Computed values

compound  case  method  remark  result
dissociation of adsorbed CH3CH2OH into adsorbed CH3CHOH and H on Ir(111) at an EtCp precoverage of 1.9 nm⁻²  slab cell with a surface area of 1.61 nm²  harmonic transition-state theory on RPBE//rev-vdW-DF2  -  base-10 logarithm of the forward reaction rate constant in s⁻¹ at 200 °C 4.8; base-10 logarithm of the forward reaction rate constant in s⁻¹ at 300 °C 6.1; base-10 logarithm of the forward reaction rate constant in s⁻¹ at 400 °C 7.0; log10 of the reverse reaction rate per site in s⁻¹ at unit coverages and 300 °C 6.0
the reaction Ru(cyclo[CH2CHCHCHCHCH])(C6H6)* → Ru(C6H6)* + cyclo[CH2CHCHCHCHCH]* on Al/Ru-terminated RuAl(110)  -  harmonic transition-state theory on optB88-vdW//rev-vdW-DF2  the same calculation in rev-vdW-DF2 missed its lab check on barriers; an adsorbate's ring lies on the surface, and has nearly left its metal  base-10 logarithm of the forward reaction rate constant in s⁻¹ at 200 °C 8.7; base-10 logarithm of the forward reaction rate constant in s⁻¹ at 300 °C 9.5; base-10 logarithm of the forward reaction rate constant in s⁻¹ at 400 °C 10.0
the reaction CHCHCHCHCHCHO* → CHCHCCHCHCHO* + H* on Rh(100)  -  harmonic transition-state theory on RPBE//rev-vdW-DF2  -  base-10 logarithm of the forward reaction rate constant in s⁻¹ at 200 °C 6.7; base-10 logarithm of the forward reaction rate constant in s⁻¹ at 300 °C 7.8; base-10 logarithm of the forward reaction rate constant in s⁻¹ at 400 °C 8.6; log10 of the reverse reaction rate per site in s⁻¹ at unit coverages and 300 °C 7.2
elementary step Al(CH3)2(ads) + ZrCl4(ads) → Al(CH3)2Cl(ads) + ZrCl3(ads) on Al-terminated D0_23 ZrAl3(110)  -  harmonic transition-state theory on rev-vdW-DF2  this method missed its lab check on barriers  log10 of the forward rate constant in s⁻¹ at 200 °C, per site at unit coverages 3.7; log10 of the forward rate constant in s⁻¹ at 300 °C, per site at unit coverages 5.3; log10 of the forward rate constant in s⁻¹ at 400 °C, per site at unit coverages 6.4; log10 of the reverse reaction rate per site in s⁻¹ at unit coverages and 300 °C 8.9
elementary step MoO2I2* → MoOI2* + O* on NH-covered Mo(110) with 10.7 preadsorbed NH per nm²  slab cell with a surface area of 1.12 nm²  harmonic transition-state theory on rev-vdW-DF2  this method missed its lab check on clean surfaces' barriers; the layer rearranges into a higher form than its reference, and a lower one may exist; the saddle has no imaginary mode on a rigid slab; may be too fast, as any rise to the separated fragments isn't counted  base-10 logarithm of the forward reaction rate constant in s⁻¹ at 200 °C 8.6; base-10 logarithm of the forward reaction rate constant in s⁻¹ at 300 °C 9.2; base-10 logarithm of the forward reaction rate constant in s⁻¹ at 400 °C 9.7
reaction Ni(CH2CHCH2)* + H* → Ni* + CH3CHCH2* on Ni/Si-terminated NiSi(010) (axes b < a < c)  -  harmonic transition-state theory on RPBE//rev-vdW-DF2  -  log10 of the forward rate constant in s⁻¹ at 200 °C, per site at unit coverages 2.8; log10 of the forward rate constant in s⁻¹ at 300 °C, per site at unit coverages 4.6; log10 of the forward rate constant in s⁻¹ at 400 °C, per site at unit coverages 5.8; log10 of the reverse reaction rate per site in s⁻¹ at unit coverages and 300 °C 2.5
step in which adsorbed NH3 and adsorbed Cl react to give adsorbed NH2 and adsorbed HCl on Si/Ti-terminated Ti5Si3(0001)  -  harmonic transition-state theory on optB88-vdW//rev-vdW-DF2  the same calculation in rev-vdW-DF2 missed its lab check on barriers; the program warned about an electronic state  log10 of the forward rate constant in s⁻¹ at 200 °C, per site at unit coverages -9.9; log10 of the forward rate constant in s⁻¹ at 300 °C, per site at unit coverages -5.8; log10 of the forward rate constant in s⁻¹ at 400 °C, per site at unit coverages -2.9; log10 of the reverse reaction rate per site in s⁻¹ at unit coverages and 300 °C 9.7
AlH3Cl(ads) → AlH2Cl(ads) + H(ads) on Al-terminated NiAl(100)  -  harmonic transition-state theory on r²SCAN+rVV10//rev-vdW-DF2  the same calculation in rev-vdW-DF2 missed its lab check on barriers  base-10 logarithm of the forward reaction rate constant in s⁻¹ at 200 °C 8.7; base-10 logarithm of the forward reaction rate constant in s⁻¹ at 300 °C 9.4; base-10 logarithm of the forward reaction rate constant in s⁻¹ at 400 °C 9.9; log10 of the reverse reaction rate per site in s⁻¹ at unit coverages and 300 °C 9.1